crystal, symmetry, theory, remark, theoretical band gap [eV]
NbS2BrCl, #2, r2SCAN+rVV10, -, 1.7
AuSn3Se4, I4/mmm, r2SCAN+rVV10, -, 0.0
Li3Pm2TmSe6, C2/m, hybrid DFT (HSE06), 4f levels left out, 2.2
barium iron oxide Ba2Fe2O5, #74, hybrid DFT (HSE06), -, 3.2
strontium magnesium arsenide Sr2MgAs2, #36, hybrid DFT (HSE06), -, 1.8
C15H19IN2O4S2, #1, r2SCAN+rVV10, -, 2.7
PbTe2, I4/mcm, hybrid DFT (HSE06), -, 0.0
thallium platinum selenide TlPtSe, #12, hybrid DFT (HSE06), -, 0.0
Ac2O(CN2)2, #15, hybrid DFT (HSE06), -, 4.8
iron indium gallium fluoride FeInGaF6, #5, GW (G₀W₀@r2SCAN), -, 4.4
cesium calcium tantalum chloride Cs2CaTa6Cl18, #148, hybrid DFT (HSE06), -, 2.0
Sc-Rh-In compound Sc4Rh2In5, #10, DFT (r2SCAN), -, 0.0